Computed values

At the r²SCAN level, L10 iron palladium (P4/mmm, No. 123) shows a shear modulus μ of 73 GPa and a Young's modulus of 193 GPa.

According to r2SCAN with spin-orbit coupling, OsAsP (Pmn21, No. 31) has an electronic band gap Eg at the r²SCAN+SOC level of 0.82 eV.

According to r2SCAN+rVV10, Nb6RhPd (Pm-3, No. 200) has a volume of 17.0 A^3/atom.

According to r²SCAN, ordered LiMg0.5Zn0.5Pt2 (P-6m2, No. 187) has a crystal density of 12.62 g cm⁻³, an energy relative to the most stable decomposition products of 175 meV per atom, an E_coh of 4.17 eV/atom and a density of states at the Fermi level of 0.45 per eV per atom.

At the HSE level, K2HfNiAs2 (P-4m2, No. 115) shows a calculated minimum direct energy gap of 0.49 eV.

At the r²SCAN level, ordered MgSe0.5S0.5 (P-4m2, No. 115) shows a largest squared coupling factor of the longitudinal thickness mode of 1.7 %, a maximum longitudinal piezoelectric strain coefficient of 5.3 pC/N, an e33,max of 0.30 C/m², a maximum effective transverse piezoelectric coefficient e31,f of 0.27 C/m², a g33,max of 88.0 mV m/N and a highest thin-film figure of merit for energy harvesting (e31,f²/ε) of 1.2 GPa.

At the r²SCAN level, LuMgPd2 (P63/mmc) shows a planar-surface αs of 34 %, a plasmonic figure of merit −ε′/ε″ at 633 nm of 1.22, an optical reflectivity at a wavelength of 633 nm of 66 %, a luminous transmittance in daylight (10 nm film) of 54 %, a reflectivity difference ΔR between polarisations at λ = 633 nm of 24 points and a mean interband contribution to Im ε between 800 and 2500 nm of 41.4.

According to r²SCAN, KZn2(BO3)Cl2 (R32, No. 155) has a magnetic moment of 0.00 μB per atom.